Relaxed structures from a DFT study of Ge on In's site near the interface of amorphous HfO2 on amorphous In3GaZn2O8

They can include metastable forms and reference structures, such as a clean host or a free molecule. Learned potentials proposed many of the starting structures, and made any amorphous part.

A periodic cell (Ga10GeHf40In29O160Zn20, charge -1), relaxed in r2SCAN:
260
Lattice="11 0 0 0 11 0 0 0 26.6804" pbc="T T T"
In 1.736 9.073 0.23
O 4.166 5.632 0.318
O 4.934 0.04 0.555
Ge 9.739 1.332 0.563
O 10.167 5.036 0.584
O 3.532 8.201 0.735
Ga 0.541 3.848 0.831
O 0.624 7.293 0.951
Zn 4.939 1.888 1.16
O 0.411 2.019 1.221
O 6.93 5.266 1.403
Zn 6.935 7.327 1.373
O 7.452 9.666 1.402
O 8.906 7.273 1.506
In 9.581 9.327 1.786
In 4.895 9.482 1.944
O 0.717 9.89 1.881
In 3.78 6.475 2.123
Zn 7.264 0.463 2.178
O 9.343 0.5 2.15
In 1.772 0.775 2.181
In 8.835 5.209 2.305
O 1.381 4.515 2.375
O 3.445 2.076 2.47
O 6.453 2.273 2.458
Zn 5.917 4.098 2.54
Ga 0.795 6.32 2.489
O 5.468 7.577 2.757
O 9.309 3.263 2.893
O 3.124 10.275 3.011
O 2.206 7.123 3.333
Zn 3.035 3.632 3.549
O 4.517 4.957 3.494
O 5.848 10.689 3.481
O 10.447 5.979 3.667
Zn 4.277 0.764 3.811
In 1.573 9.054 3.815
Zn 7.846 2.461 3.899
O 10.203 9.123 3.873
O 0.736 1.482 4.081
In 0.008 3.672 4.099
O 7.843 5.638 4.217
In 10.09 0.203 4.46
In 5.787 6.577 4.711
In 9.206 7.423 4.718
O 8.119 0.691 4.814
O 7.249 8.088 4.997
O 1.898 3.787 5.122
In 6.692 9.989 5.311
O 3.589 1.447 5.415
O 7.095 3.096 5.614
O 9.815 3.815 5.763
O 3.923 6.915 5.79
Ga 8.077 4.689 5.864
O 1.903 9.062 5.863
In 1.615 1.606 6.157
O 4.774 9.78 6.345
In 2.676 5.307 6.369
O 6.294 5.442 6.385
O 10.856 0.23 6.461
O 9.904 8.077 6.566
Ga 3.474 8.47 6.661
Ga 4.281 0.5 6.853
In 7.708 1.477 6.873
Zn 5.52 3.583 6.898
Zn 0.344 9.311 6.965
O 7.545 10.424 7.181
O 5.633 1.599 7.408
O 8.746 5.461 7.478
O 1.013 5.673 7.502
O 3.833 4.175 7.599
In 10.553 4.13 7.748
O 2.739 0.497 7.822
Ga 9.124 7.211 7.944
O 0.871 2.442 7.971
O 9.085 2.371 8.102
Zn 6.531 6.04 8.179
In 10.416 0.688 8.54
O 3.053 8.159 8.483
O 6.384 4.061 8.826
O 7.522 7.681 8.758
O 0.571 9.826 8.871
Zn 1.394 6.774 9.043
In 7.074 9.807 9.104
O 10.368 7.094 9.3
Zn 5.451 1.373 9.409
Zn 2.153 2.138 9.388
In 2.684 10.056 9.424
In 4.399 4.485 9.627
O 4.935 10.452 9.596
O 9.127 10.082 9.733
O 7.301 1.151 9.757
In 8.045 3.344 9.787
O 10.035 4.312 9.837
O 5.374 6.423 9.767
O 4.034 2.481 9.942
O 2.708 5.704 10.207
Ga 10.542 8.853 10.277
O 10.476 1.29 10.514
In 3.782 7.45 10.598
O 2.318 0.587 10.744
O 1.281 7.947 10.749
Ga 9.778 5.981 10.812
In 7.004 7.144 11.041
O 6.609 9.169 11.148
O 1.672 3.073 11.201
O 7.989 5.323 11.191
In 8.615 0.589 11.275
O 9.149 7.729 11.364
In 10.633 3.107 11.645
O 3.49 9.209 11.592
Ga 5.114 10.188 11.575
Zn 0.784 0.424 11.85
O 8.518 2.729 11.795
In 3.571 1.991 11.977
O 4.064 4.134 12.1
In 2.062 4.913 12.082
O 10.844 9.733 12.086
O 10.879 5.312 12.186
O 5.428 0.935 12.263
O 5.273 6.864 12.471
In 1.388 8.376 12.796
Zn 8.081 4.282 12.907
In 9.148 8.832 13.143
O 8.09 10.726 13.055
O 10.798 1.518 13.154
Ga 5.004 5.205 13.223
O 2.261 6.516 13.457
O 2.592 1.014 13.576
O 5.185 9.886 13.676
O 6.407 4.176 13.77
O 1.204 3.923 13.94
O 10.701 7.6 13.943
O 7.681 7.709 14.033
Zn 5.819 8.064 13.954
Hf 6.357 0.436 14.213
O 9.256 4.668 14.393
Hf 0.075 5.677 14.384
Zn 3.371 10.397 14.363
Zn 9.761 0.715 14.682
Hf 1.158 2.061 14.68
O 2.254 8.797 14.72
O 4.328 5.335 14.977
O 5.197 1.956 15.066
O 8.066 0.417 15.413
Hf 3.115 6.98 15.388
O 0.461 10.946 15.384
Zn 8.297 6.724 15.519
O 10.398 2.418 15.666
Hf 5.816 3.918 15.73
O 4.882 7.995 15.668
O 1.52 5.851 15.951
O 2.45 2.4 16.215
O 5.826 10.784 16.178
O 7.486 2.816 16.34
O 10.021 5.997 16.261
O 3.095 10.756 16.321
Hf 9.254 3.904 16.378
O 6.958 5.463 16.353
Hf 1.347 9.755 16.662
Hf 4.33 1.247 16.831
O 7.628 7.949 17.026
Hf 5.8 8.945 17.192
Hf 7.77 0.929 17.321
O 4.669 3.416 17.322
O 2.513 7.842 17.329
O 10.799 8.308 17.376
O 0.098 4.087 17.589
Hf 0.619 6.434 17.689
O 9.469 10.687 17.653
Hf 1.973 3.308 17.903
O 8.609 4.64 18.175
O 5.911 1.283 18.31
O 9.195 2.053 18.285
Hf 7.073 6.014 18.325
Hf 9.021 8.813 18.307
O 5.297 7.386 18.417
O 4.49 9.883 18.546
O 7.21 10.037 18.518
O 1.267 10.662 18.491
O 3.334 1.895 18.678
O 2.169 5.146 18.737
O 0.859 2.122 19.126
Hf 10.451 0.545 19.252
O 5.957 4.827 19.339
Hf 3.571 8.13 19.327
Hf 5.21 3.013 19.428
Hf 10.014 3.642 19.415
O 10.655 5.827 19.497
O 8.352 7.175 19.466
O 1.441 7.676 19.71
O 9.984 9.473 19.981
Hf 5.877 10.717 20.035
Hf 2.463 0.672 20.094
O 6.785 2.417 20.487
Hf 1.501 5.73 20.629
O 3.593 6.578 20.642
O 4.467 1.016 20.743
O 9.794 1.921 20.723
O 8.637 4.47 20.661
O 2.7 9.68 20.708
O 0.609 0.151 21.026
O 5.096 9.067 20.965
O 4.229 3.663 21.122
O 0.422 3.971 21.062
Hf 9.281 6.282 21.117
Hf 0.689 9.038 21.14
O 7.34 10.656 21.366
O 2.242 1.904 21.749
O 0.09 6.927 21.861
Hf 7.487 3.439 21.984
Hf 0.253 2.139 22.143
O 7.997 7.518 22.066
Hf 4.36 5.469 22.19
O 6.362 5.123 22.395
O 2.243 5.559 22.507
Hf 3.877 9.121 22.595
Hf 8.147 9.443 22.605
Hf 4.094 2.138 22.659
O 10.168 9.291 22.718
O 1.923 8.543 22.802
O 8.821 5.228 23.016
O 4.12 0.039 23.16
O 6.158 2.257 23.195
O 8.898 2.514 23.232
O 4.72 7.314 23.249
O 4.018 4.026 23.624
O 0.547 0.598 23.785
Hf 7.235 6.482 23.783
Hf 1.322 6.803 23.771
O 0.385 3.191 23.882
O 7.185 8.564 24.201
O 8.591 10.777 24.219
Hf 7.529 1.645 24.588
O 3.148 1.88 24.646
Hf 9.628 4.17 24.597
Hf 10.504 10.055 24.581
O 10.91 5.828 24.797
O 3.775 9.159 24.856
O 6.138 0.155 24.994
O 5.741 5.799 25.034
O 2.775 6.247 25.007
O 0.588 8.377 25.204
Hf 4.081 0.105 25.294
O 7.78 3.526 25.279
Hf 1.102 1.749 25.383
O 8.429 6.173 25.386
Hf 3.623 4.218 25.573
Hf 4.456 7.311 25.569
O 10.163 2.643 25.994
Hf 7.306 9.762 25.977
O 9.269 8.97 26.112
O 10.735 0.215 26.231
O 1.858 3.568 26.254
Zn 6.558 4.543 26.333
Hf 10.047 6.983 26.303
O 2.283 0.149 26.393
O 5.081 3.126 26.398
O 6.046 8.238 26.543
O 8.074 0.949 26.578

A periodic cell (Ga10GeHf40In29O160Zn20, charge +1), relaxed in HSE06:
260
Lattice="11 0 0 0 11 0 0 0 26.6804" pbc="T T T"
In 1.732 9.139 0.224
O 4.144 5.719 0.348
O 4.832 0.092 0.596
Ge 9.781 1.411 0.612
Ga 0.533 3.818 0.822
O 3.523 8.277 0.751
O 10.377 5.27 0.885
O 0.556 7.524 0.996
Zn 4.882 1.91 1.196
O 0.401 2.024 1.357
O 6.979 5.308 1.409
Zn 6.916 7.361 1.388
O 7.441 9.747 1.386
O 8.875 7.353 1.562
In 9.574 9.378 1.774
O 0.712 9.994 1.899
In 4.883 9.531 1.951
Zn 7.251 0.546 2.117
In 3.752 6.551 2.14
O 9.342 0.528 2.176
In 1.76 0.822 2.29
Ga 0.678 6.271 2.347
Zn 5.848 4.13 2.391
O 1.371 4.484 2.41
In 8.818 5.271 2.392
O 3.426 2.087 2.544
O 6.438 2.319 2.491
O 5.438 7.628 2.774
O 9.298 3.326 2.96
O 3.089 10.284 3.034
O 2.099 7.095 3.226
O 4.52 4.998 3.435
Zn 3.01 3.714 3.526
O 5.824 10.733 3.478
O 10.443 6.065 3.693
In 1.519 9.011 3.688
Zn 4.239 0.756 3.875
Zn 7.804 2.516 3.938
O 10.188 9.197 3.868
O 0.703 1.472 4.144
In 0.021 3.741 4.124
O 7.86 5.695 4.283
In 10.036 0.253 4.462
In 5.794 6.611 4.713
In 9.198 7.478 4.715
O 8.091 0.725 4.835
O 7.248 8.155 4.904
O 1.9 3.825 5.119
In 6.649 10.021 5.289
O 3.524 1.404 5.475
O 7.113 3.132 5.68
O 3.865 6.933 5.677
O 1.815 9.101 5.7
O 9.84 3.843 5.773
Ga 8.09 4.718 5.911
In 1.582 1.527 6.189
O 4.721 9.79 6.262
O 10.808 0.21 6.439
In 2.666 5.332 6.375
O 6.297 5.516 6.394
Ga 3.382 8.504 6.522
O 9.883 8.048 6.566
Ga 4.246 0.47 6.915
In 7.67 1.478 6.919
Zn 5.535 3.615 6.939
Zn 0.341 9.293 6.945
O 7.469 10.43 7.156
O 5.597 1.605 7.387
O 8.771 5.431 7.51
O 1.033 5.65 7.53
O 3.864 4.27 7.599
In 10.587 4.116 7.751
O 2.707 0.407 7.868
O 0.873 2.401 7.957
Ga 9.146 7.169 7.964
O 9.1 2.35 8.075
Zn 6.436 6.077 8.216
O 2.893 8.178 8.267
In 10.398 0.672 8.535
O 7.525 7.657 8.741
O 6.37 4.099 8.842
O 0.51 9.835 8.832
Zn 1.495 6.83 9.033
In 7.057 9.766 9.079
O 10.401 7.088 9.309
Zn 5.45 1.377 9.411
Zn 2.173 2.01 9.368
In 2.661 9.879 9.492
O 5.003 10.446 9.544
In 4.359 4.51 9.639
O 7.313 1.228 9.72
O 9.082 10.088 9.708
In 8.048 3.368 9.761
O 10.041 4.292 9.818
O 4.025 2.495 9.918
O 5.311 6.452 9.853
O 2.688 5.723 10.272
Ga 10.521 8.868 10.253
O 10.463 1.252 10.505
O 2.336 0.506 10.729
O 1.323 8.1 10.704
Ga 9.797 5.965 10.801
In 7.03 7.13 11
In 3.814 7.246 11.13
O 6.651 9.148 11.141
In 8.578 0.599 11.243
O 1.674 3.018 11.199
O 8.014 5.321 11.177
O 9.161 7.72 11.346
O 3.578 9.203 11.535
Ga 5.166 10.184 11.524
In 10.634 3.071 11.596
Zn 0.787 0.42 11.843
O 8.533 2.733 11.757
In 3.577 1.96 11.942
O 4.07 4.122 12.097
In 2.049 4.839 12.117
O 10.815 9.734 12.091
O 5.434 0.921 12.228
O 10.886 5.279 12.174
O 5.424 6.801 12.555
In 1.328 8.357 12.786
Zn 8.045 4.244 12.89
O 8.089 10.743 13.024
O 10.832 1.543 13.148
In 9.141 8.84 13.107
O 2.61 6.64 13.182
Ga 4.999 5.145 13.272
O 2.615 1.029 13.559
O 5.209 9.893 13.679
O 6.396 4.112 13.796
O 10.71 7.526 13.869
O 1.234 3.965 13.952
Zn 5.884 8.095 13.992
O 7.743 7.79 14.116
Hf 6.373 0.439 14.208
Zn 3.378 10.395 14.337
O 9.192 4.631 14.408
Hf 10.971 5.611 14.374
Zn 9.788 0.752 14.687
Hf 1.188 2.061 14.676
O 2.233 8.796 14.67
O 4.323 5.322 15.004
O 5.204 1.936 15.089
Hf 3.139 7.017 15.346
O 8.084 0.446 15.393
O 0.496 10.979 15.395
O 10.434 2.462 15.646
Zn 8.282 6.727 15.567
O 4.895 8 15.675
Hf 5.817 3.901 15.763
O 1.486 5.94 15.824
O 2.463 2.383 16.227
O 5.876 10.786 16.2
O 10.005 5.965 16.258
O 3.125 10.727 16.303
O 7.477 2.806 16.377
Hf 9.242 3.88 16.417
O 6.957 5.447 16.382
Hf 1.37 9.755 16.666
Hf 4.343 1.226 16.844
O 7.628 7.935 17.071
Hf 5.809 8.946 17.21
Hf 7.772 0.913 17.313
O 4.67 3.393 17.343
O 2.504 7.837 17.286
O 10.802 8.296 17.378
O 0.127 4.107 17.588
Hf 0.643 6.424 17.64
O 9.462 10.681 17.665
Hf 1.997 3.304 17.907
O 9.236 2.068 18.245
O 8.626 4.648 18.207
O 5.924 1.27 18.332
Hf 7.073 6.014 18.349
Hf 9.037 8.806 18.327
O 5.305 7.387 18.433
O 7.216 10.027 18.536
O 1.281 10.672 18.486
O 4.496 9.885 18.55
O 3.349 1.892 18.69
O 2.178 5.163 18.712
O 0.88 2.133 19.134
Hf 10.471 0.556 19.232
Hf 5.221 2.997 19.44
Hf 10.04 3.655 19.417
O 5.973 4.808 19.35
Hf 3.61 8.132 19.371
O 10.682 5.851 19.5
O 8.354 7.177 19.49
O 1.489 7.696 19.735
O 10.009 9.478 19.989
Hf 5.879 10.708 20.035
Hf 2.475 0.678 20.1
O 6.798 2.407 20.504
Hf 1.521 5.749 20.619
O 9.812 1.927 20.702
O 8.679 4.472 20.7
O 3.61 6.556 20.657
O 2.705 9.701 20.737
O 4.48 1.018 20.752
O 5.071 9.041 20.944
O 0.619 0.173 21.017
O 0.446 3.976 21.062
Hf 9.301 6.299 21.109
Hf 0.71 9.05 21.148
O 4.272 3.661 21.158
O 7.31 10.628 21.398
O 2.266 1.908 21.759
O 0.105 6.944 21.873
Hf 7.484 3.444 21.975
Hf 0.274 2.137 22.106
O 8.015 7.527 22.091
Hf 4.367 5.47 22.221
O 6.38 5.134 22.423
O 2.248 5.57 22.516
Hf 3.888 9.125 22.605
Hf 8.169 9.444 22.617
Hf 4.117 2.144 22.664
O 10.187 9.327 22.738
O 1.944 8.535 22.815
O 8.847 5.279 23.036
O 4.162 0.043 23.177
O 6.179 2.261 23.222
O 8.915 2.526 23.231
O 4.752 7.326 23.262
O 4.034 4.029 23.66
O 0.578 0.615 23.761
Hf 7.251 6.489 23.793
Hf 1.32 6.807 23.774
O 0.388 3.171 23.892
O 7.233 8.563 24.232
O 8.594 10.786 24.246
Hf 9.652 4.172 24.534
Hf 7.543 1.654 24.594
Hf 10.532 10.104 24.582
O 3.183 1.885 24.669
O 3.793 9.163 24.847
O 10.931 5.82 24.875
O 2.789 6.267 25.01
O 6.161 0.186 25.091
O 5.747 5.821 25.061
O 0.58 8.402 25.195
Hf 4.085 0.101 25.294
Hf 1.154 1.79 25.336
O 7.831 3.532 25.263
O 8.442 6.174 25.44
Hf 3.653 4.278 25.608
Hf 4.462 7.342 25.582
Hf 7.338 9.762 25.973
O 10.721 0.369 26.18
O 10.25 2.883 26.188
O 9.32 9.04 26.174
O 2.245 0.118 26.295
O 1.914 3.56 26.301
Zn 6.645 4.59 26.314
Hf 10.051 7.027 26.324
O 5.097 3.247 26.537
O 8.134 1.075 26.614
O 6.047 8.278 26.56

A periodic cell (Ga10GeHf40In29O160Zn20, charge -1), relaxed in HSE06:
260
Lattice="11 0 0 0 11 0 0 0 26.6804" pbc="T T T"
O 4.361 5.774 0.325
In 1.712 9.258 0.291
O 4.971 0.03 0.5
O 3.484 8.299 0.7
Ge 9.399 1.678 0.792
Ga 0.838 4.085 0.772
O 10.496 5.419 0.936
Zn 5.061 1.879 1.094
O 0.358 7.837 1.12
O 7.056 5.281 1.436
Zn 6.881 7.364 1.419
O 7.309 9.67 1.454
O 8.826 7.364 1.575
In 9.585 9.38 1.781
In 1.849 1.014 1.921
O 1.963 5.194 1.903
O 0.681 10.262 1.89
In 4.857 9.54 1.963
O 0.801 2.789 2.103
In 3.659 6.555 2.103
Zn 7.191 0.394 2.365
O 9.19 0.376 2.397
O 3.584 2.165 2.418
Zn 5.905 4.125 2.416
In 8.913 5.237 2.399
Ga 0.726 6.52 2.406
O 6.444 2.278 2.503
O 5.375 7.638 2.758
O 3.092 10.449 2.891
O 9.17 3.313 3.111
Zn 2.939 3.841 3.176
O 2.113 7.441 3.251
O 4.593 5.046 3.43
O 5.726 10.72 3.582
O 10.493 6.059 3.666
In 1.511 9.32 3.697
Zn 4.166 0.878 3.837
O 10.238 9.137 3.89
Zn 7.706 2.471 4.001
In 0.015 3.381 4.085
O 0.639 1.269 4.338
O 7.897 5.68 4.298
In 9.899 0.159 4.474
In 5.762 6.576 4.661
In 9.206 7.43 4.668
O 1.88 4.038 4.757
O 7.97 0.683 4.939
O 7.243 8.128 4.882
In 6.592 9.954 5.346
O 3.427 1.311 5.515
O 7.091 3.119 5.746
O 3.812 6.926 5.678
O 9.87 3.779 5.772
O 1.819 9.338 5.761
Ga 8.132 4.676 5.888
In 2.61 5.268 6.226
In 1.489 1.076 6.272
O 6.293 5.524 6.368
O 4.712 9.72 6.351
O 10.582 0.028 6.533
Ga 3.322 8.481 6.517
O 9.874 7.907 6.566
Ga 4.232 0.422 6.914
Zn 5.513 3.617 6.887
In 7.621 1.428 6.965
Zn 0.265 9.177 6.966
O 7.416 10.372 7.223
O 5.552 1.575 7.406
O 3.827 4.253 7.509
O 1.047 5.514 7.525
O 8.744 5.312 7.551
In 10.594 3.989 7.732
O 2.722 0.289 7.933
O 0.832 2.224 7.945
Ga 9.129 7.048 7.964
O 9.059 2.301 8.111
Zn 6.39 6.045 8.183
O 2.822 8.113 8.259
In 10.292 0.575 8.578
O 6.32 4.072 8.841
O 7.523 7.576 8.767
O 0.468 9.758 8.865
Zn 1.481 6.733 8.991
In 7.018 9.679 9.108
O 10.4 7.017 9.305
Zn 5.408 1.323 9.413
Zn 2.133 1.914 9.36
In 4.298 4.465 9.545
In 2.612 9.783 9.529
O 4.991 10.39 9.599
O 7.27 1.226 9.749
In 8.015 3.351 9.754
O 10.043 4.227 9.822
O 5.27 6.415 9.838
O 9.032 10.033 9.753
O 3.976 2.455 9.902
O 2.663 5.652 10.268
Ga 10.498 8.797 10.262
O 10.421 1.187 10.535
O 1.32 8.028 10.713
O 2.315 0.435 10.754
Ga 9.799 5.902 10.792
In 7.006 7.055 10.984
In 3.785 7.177 11.134
O 1.645 2.954 11.2
O 8.009 5.266 11.173
O 6.629 9.068 11.174
In 8.521 0.574 11.26
O 9.158 7.658 11.34
In 10.607 3.018 11.594
O 3.557 9.134 11.567
Ga 5.147 10.125 11.552
O 8.508 2.699 11.771
Zn 0.755 0.374 11.853
In 3.556 1.914 11.931
O 4.038 4.054 12.128
In 2.031 4.774 12.114
O 10.804 9.678 12.094
O 5.416 0.878 12.24
O 10.876 5.232 12.18
O 5.407 6.739 12.551
In 1.327 8.314 12.784
Zn 8.045 4.21 12.905
O 8.064 10.691 13.035
In 9.126 8.791 13.093
O 10.825 1.507 13.163
O 2.594 6.584 13.181
Ga 4.975 5.089 13.277
O 2.617 0.999 13.568
O 5.206 9.849 13.676
O 6.393 4.089 13.803
O 10.704 7.489 13.868
O 1.232 3.925 13.959
Zn 5.877 8.043 13.979
O 7.736 7.739 14.105
Hf 6.362 0.411 14.212
Zn 3.378 10.362 14.331
O 9.2 4.591 14.415
Hf 10.977 5.577 14.377
Zn 9.793 0.725 14.703
Hf 1.194 2.025 14.687
O 2.238 8.764 14.653
O 4.321 5.295 15.012
O 5.215 1.922 15.097
Hf 3.137 6.99 15.343
O 8.078 0.453 15.39
O 0.496 10.943 15.389
Zn 8.296 6.711 15.574
O 10.447 2.433 15.661
O 4.897 7.97 15.669
Hf 5.825 3.893 15.776
O 1.49 5.91 15.821
O 2.47 2.375 16.227
O 5.867 10.758 16.179
O 10.012 5.946 16.253
O 3.126 10.715 16.285
O 7.487 2.806 16.383
Hf 9.261 3.859 16.433
O 6.955 5.447 16.382
Hf 1.38 9.726 16.667
Hf 4.348 1.206 16.845
O 7.645 7.934 17.06
Hf 5.815 8.929 17.199
Hf 7.79 0.917 17.316
O 4.663 3.39 17.341
O 2.495 7.826 17.257
O 10.803 8.288 17.375
O 0.152 4.111 17.588
Hf 0.658 6.415 17.652
O 9.472 10.682 17.66
Hf 2.032 3.315 17.909
O 9.257 2.081 18.22
O 8.642 4.654 18.207
O 5.95 1.267 18.316
Hf 7.088 6.019 18.347
Hf 9.047 8.804 18.338
O 5.319 7.386 18.427
O 4.501 9.889 18.522
O 7.226 10.02 18.513
O 1.299 10.661 18.461
O 3.373 1.879 18.67
O 2.196 5.186 18.7
O 0.91 2.121 19.1
Hf 10.498 0.562 19.21
O 5.986 4.804 19.317
Hf 5.247 2.99 19.449
Hf 10.065 3.676 19.421
Hf 3.629 8.137 19.395
O 10.695 5.879 19.494
O 8.358 7.184 19.488
O 1.516 7.715 19.734
O 10.019 9.486 19.991
Hf 5.902 10.687 20.028
Hf 2.513 0.66 20.074
O 6.839 2.447 20.498
Hf 1.538 5.777 20.636
O 4.529 1.03 20.711
O 9.844 1.933 20.671
O 8.731 4.493 20.718
O 3.634 6.556 20.657
O 2.728 9.701 20.728
O 5.081 9.021 20.903
O 0.65 0.172 20.981
O 0.511 3.983 20.989
O 4.296 3.687 21.142
Hf 9.31 6.336 21.139
Hf 0.715 9.066 21.183
O 7.337 10.632 21.366
O 2.312 1.912 21.686
O 0.115 6.982 21.863
Hf 7.499 3.494 21.988
Hf 0.331 2.121 22.05
O 8.045 7.595 22.077
Hf 4.39 5.483 22.243
O 6.409 5.203 22.373
O 2.254 5.647 22.535
Hf 4.149 2.146 22.649
Hf 3.909 9.132 22.597
Hf 8.235 9.507 22.636
O 1.971 8.561 22.806
O 10.248 9.393 22.791
O 4.185 0.032 23.098
O 8.857 5.359 23.062
O 6.194 2.348 23.227
O 8.903 2.595 23.235
O 4.801 7.359 23.268
O 4.033 4.041 23.635
O 0.593 0.69 23.715
O 0.456 3.261 23.717
Hf 7.265 6.57 23.794
Hf 1.355 6.883 23.836
O 7.297 8.629 24.228
O 8.62 10.901 24.193
O 3.218 1.833 24.54
Hf 9.767 4.186 24.529
Hf 7.53 1.67 24.621
Hf 10.517 10.272 24.685
O 3.758 9.192 24.825
O 6.115 0.165 24.907
O 10.903 5.957 24.875
O 5.762 5.77 24.985
O 2.801 6.293 25.047
O 0.606 8.546 25.24
Hf 4.099 0.116 25.253
Hf 1.163 1.961 25.258
O 8.08 3.451 25.447
O 8.392 6.231 25.492
Hf 3.895 4.316 25.625
Hf 4.488 7.374 25.582
Hf 7.272 9.85 26.043
O 10.784 3.28 26.079
O 10.729 0.671 26.164
O 9.281 9.15 26.208
Zn 6.842 4.677 26.294
O 5.334 3.174 26.384
O 2.266 3.456 26.367
Hf 10.003 7.097 26.374
O 2.303 0.309 26.456
O 6.063 8.24 26.508
O 7.938 0.85 26.558
